Computed values

According to HSE06, Tc on Si's site in beta-Si3N4 (P63/m) (charge +1, spin 1, about Cs symmetry, nucleus: Tc with 4 N at 1.83 to 1.92 Å, part of the defect and with the most spin) (remark: not checked against measurements) has a quadrupole coupling eQVzz/h of ⁹⁹Tc of 19.6 MHz and a field-gradient asymmetry η of 0.78.